At the PET-OMAD-S (machine-learned potential) level, antimony on the tin site in SnGe9Si2 [P-4m2] (sublattice concentration 1/4) shows a substitution energy of 0.40 eV.
At the SevenNet-l3i5 (machine-learned potential) level, nitrogen on the oxygen site in LaNbPO [P4/nmm] (sublattice concentration 1/8) shows a substitution energy of 3.28 eV.
According to DFT-LDA, antimony on the carbon site (5-fold site) in rhombohedral Al4C3 [R-3m] (sublattice concentration 1/27) (remark: doubtful: it includes the strain energy of another functional's geometry) has a substitution energy of 5.90 eV.
At the r2SCAN meta-GGA level, Hf substituting for Ta in TaMnRh6 [P4/mmm] (1 in 4) shows a substitution energy of -0.37 eV.
At the r2SCAN meta-GGA level, magnesium on the zinc site in intermetallic YScAgZn [F-43m] (sublattice concentration 1/8) shows a substitution energy of 0.70 eV.
According to DFT-LDA, silver on the antimony site in famatinite Cu3SbS4 [I-42m] (sublattice concentration 1/4) (remark: doubtful: it includes the strain energy of another functional's geometry) has a substitution energy of 1.08 eV.
At the HSE06 hybrid DFT level, Fe substituting for Ta (7-fold site) in Ta3B4 [Immm] (1 in 15) (remark: doubtful: it includes the strain energy of another functional's geometry) shows a substitution energy of 1.87 eV.
At the HSE06 hybrid DFT level, germanium on the phosphorus site in chalcopyrite MgSiP2 (sublattice concentration 1/20) (remark: doubtful: it includes the strain energy of another functional's geometry) shows a substitution energy of 2.07 eV.
At the PET-OMat-S (machine-learned potential) level, selenium on the sulfur site (next to 3 Re) in Re3SnS4Te4 [R3m] (sublattice concentration 1/16) shows a substitution energy of 0.37 eV.
According to DFT (PBEsol), chromium on the cobalt site in double perovskite Sr2CoTeO6 (sublattice concentration 1/4) has a substitution energy of -2.21 eV.
According to HSE06 hybrid DFT, rhodium on the silicon site in beta-Si3N4 (sublattice concentration 1/18) has a substitution energy of 7.26 eV.
According to MACE-MPA-0+D3(BJ) (machine-learned potential), gallium on the silicon site in MgSnSi2O7 [C2] (sublattice concentration 1/6) has a substitution energy of 4.26 eV.
At the DFT (PBEsol) level, tellurium on the sulfur site (site 3 of 4) in In5S7 (indium sulfide) [C2/m] (sublattice concentration 1/21) shows a substitution energy of 0.78 eV.
At the r2SCAN meta-GGA level, Nb substituting for Mo in MoN [P3m1] (1 in 18) shows a substitution energy of -1.88 eV.
According to HSE06 hybrid DFT, zirconium on the hafnium site in Hf2V2C3 (hafnium vanadium carbide) [C2/m] (sublattice concentration 1/10) has a substitution energy of 0.02 eV.
According to HSE06 hybrid DFT, Cu substituting for Rh in Ti5Rh3 [Im-3m] (1 in 12) has a substitution energy of 1.97 eV.
According to r2SCAN+rVV10+SOC, aluminum on the gallium site in V3Ga2C (vanadium gallium carbide) [P4132] (sublattice concentration 1/8) has a substitution energy of -0.09 eV.
According to r2SCAN+rVV10, titanium on the chromium site in C11b Cr2Al (sublattice concentration 1/18) has a substitution energy of -0.08 eV.
According to DFT (PBEsol), sodium on the magnesium site in Mg2Sc3MnS8 (magnesium scandium manganese sulfide) [R-3m] (sublattice concentration 1/4) has a substitution energy of 1.14 eV.
According to GAM, tellurium on the iodine site (3-fold site) in SrI2 (strontium iodide) [Pbca] (sublattice concentration 1/16) (remark: doubtful: it includes the strain energy of another functional's geometry) has a substitution energy of 2.08 eV.
At the r2SCAN meta-GGA level, indium on the tin site in La4SnSe3 (lanthanum tin selenide) [I4/mmm] (sublattice concentration 1/4) shows a substitution energy of 0.83 eV.
At the r2SCAN+D3(BJ) level, germanium on the silicon site (next to 5 Si, 4 V and 1 W) in VW2MoSi8 (vanadium tungsten molybdenum silicide) [P4/mmm] (sublattice concentration 1/32) shows a substitution energy of 0.68 eV.
According to r2SCAN+D3(BJ)-ATM, titanium on the gallium site in In3GaP3As [Amm2] (sublattice concentration 1/4) has a substitution energy of 0.13 eV.
According to r2SCAN meta-GGA, Ge substituting for Al (5-fold site) in Ca2MgZn4Al3 [C222] (1 in 9) (remark: doubtful: it includes the strain energy of another functional's geometry) has a substitution energy of -0.56 eV.